Within HSE, Sc on Al's site next to Ti on Al's site in wurtzite AlN in P63mc (in its lowest form at each charge) (remark: its two charges lie on unlike sites or axes; not checked against measurements) is found to have a transition level above valence band (0/-1) of 4.77 eV, a pressure coefficient of the transition level's height above the valence band (0/-1) of 12 meV/GPa and a pressure coefficient of the transition level's depth below the conduction band (0/-1) of 31 meV/GPa.
Within rev-vdW-DF2, the band of the Si-O stretch of O bonded to Hf and Si (one mode per cell) at the reacting site after the step O-H* + Hf(MeCp)2Me(OMe) → O-Hf(MeCp)2(OMe)* + CH4 on α-cristobalite SiO2(101) with 4.9 single silanols per nm² (1.6 nm² cell) (remark: not checked against measurements; the product may have lower forms) is found to have an infrared intensity (per cell, field normal to the surface) of 290 km/mol.
Within TASK, interstitial N near the interface of amorphous Al2O3 on amorphous InGaZnO4 (1.1 Å into the amorphous InGaZnO4 from interface 1, bonded to 1 Ga + 2 O at charge +3, bonded to 1 Al + 1 Ga + 1 O + 1 Zn at charge -1) (remark: one site in one model; the same calculation in HSE06 missed its lab check) is found to have an effective correlation energy U (charge +1) of 0.47 eV and an effective correlation energy U (charge 0) of 0.55 eV.
the elementary step SiFCH3* + * → CH3* + SiF* on Pt(111) was studied in r2SCAN+rVV10//rev-vdW-DF2 (remark: not checked against measurements), where its reaction energy (each species adsorbed separately) equals -0.35 eV.
Ag at an interstitial site (Ag_i) in alpha-Al2O3 in R-3c (spin magnetic moments of 0 and 1 μB in charge states +1 and 0, respectively) was studied in DD-r2SCAN (remark: the same atoms are lower as another defect; one charge is never the lowest (negative U); such values missed their lab check), where its vertical photoionization energy (electron release from charge 0) equals 3.84 eV and its vertical emission energy if radiative (hole capture at charge 0) equals 6.31 eV.
Within optB86b-vdW, an antiparallel MgCl2/ZrS2 heterobilayer (MgCl2 on top) sliding from AbC AcB to AbC BaC stacking (registry given bottom first, anions in caps, strained to a shared lattice constant a) (remark: not checked against measurements) is found to have a lattice constant of 3.644 Å, a change in the electrostatic potential step (vacuum above minus below) of -14.6 mV, a switchable 2D polarization (half the magnitude of the change in the vertical dipole per area) of 0.065 pC/m and a peak interlayer shear stress (out of AbC AcB stacking) of 286 MPa.
Within transition-state theory with Eckart tunneling on ωB97M-V//ωB97X-D3(BJ), CoCl2 + SiCl3 → CoCl + SiCl4 (abstraction, gas phase) (remark: not checked against measurements; in ωB97M-V at 300 °C it's limited by collisions, so only an upper bound; overstated, as the saddle lies below the reactants) is found to have a log10 of the reaction probability per collision (100 °C, high-pressure limit) of 0.0, a log10 of the reaction probability per collision (200 °C, high-pressure limit) of 0.0, a log10 of the reaction probability per collision (300 °C, high-pressure limit) of 0.0 and a log10 of the reaction probability per collision (400 °C, high-pressure limit) of 0.0.
Within HSE, substitutional Ir on the C site (Ir_C) in Si2CN4 in Aea2 (remark: spin-orbit coupling matters here, and is left out; less sure for a partly filled d or f shell; the host's gap may be too narrow) is found to have a transition level above valence band (+1/0) of 1.85 eV, a transition level below conduction band (+1/0) of 3.93 eV, a transition level above valence band (0/-1) of 2.36 eV, a transition level below conduction band (0/-1) of 3.42 eV, a transition level above valence band (-1/-2) of 4.16 eV and a transition level below conduction band (-1/-2) of 1.63 eV.
Interstitial Ar (Ar_i) diffusion in Ir in Fm-3m was studied in PBEsol on rescaled r2SCAN geometries (remark: not checked against measurements; the small cell strains the interstitial, raising its energy; the small cell strains the saddle, raising its energy), where its migration barrier for diffusion in three dimensions (without zero-point energy) equals 0.98 eV and its migration barrier for diffusion in three dimensions (with zero-point energy from r2SCAN) equals 0.95 eV.
Within r2SCAN+rVV10, Ba- and W-codoped o-HfO2 (Pca2₁), Ba at 3.12% and W at 3.12% of the cation sublattice (0 GPa, Hf30BaWO64 quasirandom supercell, single configuration) is found to have an effective coordination number of Ba of 6.9, a mean bond length of Ba of 2.481 Å, an effective coordination number of Hf of 6.6, a mean bond length of Hf of 2.130 Å, an effective coordination number of W of 6.2 and a mean bond length of W of 1.973 Å.
Within GGA-PBEsol, the band of the rock of CH3 bonded to Si (the higher in wavenumber of 2 such; 3 modes per cell) at the reacting site after the step O-H* + SiMe3(NMe2) → O-SiMe3* + HNMe2 on hydroxylated (-111) surface of monoclinic ZrO2 with 4.5 bridging OH groups per nm² (1.3 nm² per periodic cell) (remark: not checked against measurements; the product may have lower forms) is found to have an infrared intensity (per cell, field normal to the surface) of 2.1 km/mol.
the gas-phase ligand-exchange reaction Ga(C2H5)F2 + Zn(C2H5)2 → Ga(C2H5)2F + Zn(C2H5)F was studied in ωB97X-D3(BJ), where its reaction entropy at 298 K and 1 bar equals -10.4 J/(mol K) and its zero-point contribution to the reaction enthalpy equals 0.8 kJ/mol.
A Zn atom (bonded to 4 O; 3.89 Å from the defect) at an O vacancy (charge 0; the missing O was bonded to 2 Ga and 1 Zn; nearest metals Ga at 1.5 Å, Ga at 1.6 Å, Zn at 1.6 Å, Zn at 3.7 Å and Ga at 3.8 Å) in Ga-Zn-O in the amorphous phase (Ga:Zn at. ratio 2:1) was studied in r²SCAN (remark: not checked against measurements; a learned potential made the glass; with the core hole its sign may differ), where its initial-state Zn 1s binding-energy shift (relative to its element's mean in the defect-free film) equals 0.50 eV and its initial-state Zn 1s binding-energy shift (relative to the same atom without the defect) equals -0.06 eV.
Within r2SCAN ΔSCF, an O atom (neighbours Ga at 1.89 Å (which has 5 O), In at 2.14 Å (6 O), In at 2.18 Å (6 O), In at 2.48 Å (6 O)) in amorphous phase of In-Ga-Zn-O with 2:1:1 cation stoichiometry (quenched, defect-free, sample ID 8) (remark: not checked against measurements; a learned potential made the glass) is found to have a core-level O 1s binding-energy shift (relative to its element's mean in the defect-free film) of -0.07 eV.
Within PBEsol on r2SCAN geometries, Sc diffusion via vacancies in W in Im-3m (occupying the W lattice site, associated with a missing W atom) (remark: not checked against measurements) is found to have a migration barrier (in all three dimensions) of 1.77 eV, a top of the highest hop in which the guest moves (above the lowest guest-vacancy pair) of 0.86 eV and a solute-vacancy binding energy (positive if they attract) of 0.04 eV.
Within rev-vdW-DF2, H2(ads) on CHC-precovered Rh(111) with a CHC areal density of 4.0 × 10^14 cm⁻² (slab cell with a surface area of 1.01 nm²) (remark: the surface itself rearranges; an adsorbed state may be short-lived) is found to have a shortest bond from adsorbate H to surface Rh of 1.70 Å and a H-H bond length within the adsorbate of 0.91 Å.